[r2SCAN meta-GGA] Rh3MnGe2 (space group P6_3/mmc, #194): quadrupole coupling size (Ge) = 43.7 MHz, highest NQR line (Ge) = 7.28 MHz
[r2SCAN meta-GGA] α-quartz SiO2 (space group P3221): electrons per atom (filled shells, Si 3p) = 0.9, band centre from the valence band top (filled shells, Si 3p) = -4.52 eV, electrons per atom (filled shells, O 2p) = 5.2, band centre from the valence band top (filled shells, O 2p) = -2.65 eV
[r2SCAN meta-GGA] TiNiRhPt (space group Pmmm): log moment slope with log volume = 1.66, hydrostatic bulk modulus = 238 GPa
[r2SCAN meta-GGA] HfBaH6 (space group P2/c, #13): field gradient Vzz (Ba) = -13.5 ×10²¹ V/m², field gradient's asymmetry (Ba) = 0.61, quadrupole coupling size (Ba) = 77.2 MHz, highest NQR line (Ba) = 41.0 MHz, field gradient Vzz (Hf) = 27.1 ×10²¹ V/m², field gradient's asymmetry (Hf) = 0.46
[r2SCAN+rVV10] GaV4Te8 (space group F-43m): density = 6.32 g/cm³
[r2SCAN shifted to the HSE06 gap] Zr3LiNa3Se8 (space group R-3m, #166): refractive index at 589 nm (across c) = 3.41, refractive index at 589 nm (along c) = 2.81
[r2SCAN meta-GGA] C14H13N3 (space group P-1, #2): r2SCAN gap without the coupling = 2.57 eV
[r2SCAN meta-GGA] GaIrCoSc (space group F-43m, #216): formation energy = -0.63 eV/atom
[r2SCAN+U] LiMnO5As (space group P-1, #2): quadrupole coupling size (As) = 22.4 MHz, highest NQR line (As) = 12.3 MHz
[r2SCAN+rVV10] C24H28N2O6 (space group P-1, #2): field gradient Vzz (N) = -6.04 ×10²¹ V/m², field gradient's asymmetry (N) = 0.35, quadrupole coupling size (N) = 2.99 MHz, highest NQR line (N) = 2.50 MHz
[r2SCAN meta-GGA] TaNbNiPt (space group P4mm): bulk modulus = 226 GPa
[r2SCAN meta-GGA] BiSrO3 (space group R-3c, #167): permittivity at 633 nm (ε1) = 2.2, permittivity at 633 nm (ε2) = 0.22